Simulation summary

We ran PBEsol on rescaled r²SCAN geometries on brittle cleavage parallel to the (211) crystallographic plane of magnesia in #225 (cut between atomic planes 0.86 Å apart, with Mg and O outermost on both sides) (remark: not checked against measurements) and found that its relaxed work of separation W_sep in the 1×1 surface cell (both surfaces combined) is 5.89 J m-2, its unrelaxed work of separation (both surfaces combined) is 8.20 J m-2 and its maximum traction under rigid separation (estimated at the r2SCAN peak-traction opening) is 45.6 GPa. We ran DFT (r2SCAN) on cleavage fracture along a (0001) sheet of H_i defects in ruthenium metal in #194 (15.79 H per nm² or 1 per primitive cell of the plane, neutral cell, cut between atomic planes 2.13 Å apart) (remark: not checked against measurements) and found that its energy per unit cross-sectional area to cleave into two relaxed surfaces is 3.36 J m-2. When decohesion at a (0001) layer of magnesium atoms substituting for cobalt in cobalt in #194 (4.78 Mg per nm² or 1 per 4 primitive cells of the plane, neutral cell, cut between atomic planes 1.98 Å apart) is calculated with RPBE on rescaled PBEsol geometries (remark: not checked against measurements), the energy per unit cross-sectional area to cleave into two relaxed surfaces is 2.87 J m-2. When brittle cleavage parallel to the (11-20) crystallographic plane of tantalum mononitride in #187 (WC-type structure, cut between atomic planes 1.47 Å apart, with Ta and N outermost on both sides) is calculated with RPBE on rescaled r²SCAN geometries (remark: not checked against measurements), the relaxed work of separation W_sep in the 1×1 surface cell (both surfaces combined) is 5.66 J m-2, the unrelaxed work of separation (both surfaces combined) is 6.74 J m-2 and the maximum traction under rigid separation (estimated at the r2SCAN peak-traction opening) is 59.1 GPa. We ran r²SCAN+rVV10 on r²SCAN geometries on decohesion at a (111) layer of cadmium atoms substituting for copper in copper in #225 (4.52 Cd per nm² or 1 per 4 primitive cells of the plane, neutral cell, cut between atomic planes 2.06 Å apart) (remark: not checked against measurements) and found that its energy per unit cross-sectional area to cleave into two relaxed surfaces is 2.94 J m-2. When cleavage on the (10-10) plane of AlN in P63mc (wurtzite structure, cut between atomic planes 1.79 Å apart, with Al and N outermost on both sides) is calculated with PBEsol on rescaled r²SCAN geometries (remark: not checked against measurements), the relaxed work of separation W_sep in the 1×1 surface cell (both surfaces combined) is 4.70 J m-2, the unrelaxed work of separation (both surfaces combined) is 5.67 J m-2 and the maximum traction under rigid separation (estimated at the r2SCAN peak-traction opening) is 42.1 GPa. We ran RPBE on rescaled r²SCAN geometries on cleavage on the (110) plane of RuSi in Pm-3m (cut between atomic planes 2.06 Å apart, with Ru and Si outermost on both sides) (remark: not checked against measurements) and found that its relaxed work of separation W_sep in the 1×1 surface cell (both surfaces combined) is 2.87 J m-2, its unrelaxed work of separation (both surfaces combined) is 3.14 J m-2 and its maximum traction under rigid separation (estimated at the r2SCAN peak-traction opening) is 27.4 GPa. We ran DFT (r2SCAN) on brittle cleavage parallel to the (111) crystallographic plane of gold in #225 (cut between atomic planes 2.38 Å apart) (remark: not checked against measurements) and found that its relaxed work of separation W_sep in the 1×1 surface cell (both surfaces combined) is 1.752 J m-2, its unrelaxed work of separation (both surfaces combined) is 1.76 J m-2, its peak tensile stress in unrelaxed cleavage is 12.9 GPa, its opening δ at σ_max is 0.45 Å and its rigid W_sep per broken bond is 0.27 eV. We ran DFT (r2SCAN) on cleavage through a sheet of Li on Al sites in the (111) plane of Al in Fm-3m (3.63 Li per nm² or 1 per 4 primitive cells of the plane, neutral cell, cut between atomic planes 2.30 Å apart) (remark: not checked against measurements) and found that its energy per unit cross-sectional area to cleave into two relaxed surfaces is 1.739 J m-2. When cleavage on the (100) plane of Si in Fd-3m (cut between atomic planes 1.36 Å apart, reconstructed in a cell of 7.69 × 7.69 Å) is calculated with PBEsol on rescaled r²SCAN geometries (remark: not checked against measurements; may be of another magnetic state), the relaxed cleavage energy (sum over both faces, most stable structure found in r2SCAN) is 2.68 J m-2. We ran RPBE on rescaled PBEsol geometries on cleavage through a sheet of Pd on Fe sites in the (110) plane of Fe in Im-3m (4.55 Pd per nm² or 1 per 4 primitive cells of the plane, neutral cell, cut between atomic planes 1.97 Å apart) (remark: not checked against measurements) and found that its energy per unit cross-sectional area to cleave into two relaxed surfaces is 3.86 J m-2. We ran PBEsol on rescaled r²SCAN geometries on brittle cleavage parallel to the (110) crystallographic plane of nickel disilicide in #225 (fluorite-type structure, cut between atomic planes 1.90 Å apart, with Ni and Si outermost on both sides) (remark: not checked against measurements) and found that its relaxed work of separation W_sep in the 1×1 surface cell (both surfaces combined) is 2.70 J m-2, its unrelaxed work of separation (both surfaces combined) is 2.93 J m-2 and its maximum traction under rigid separation (estimated at the r2SCAN peak-traction opening) is 23.8 GPa.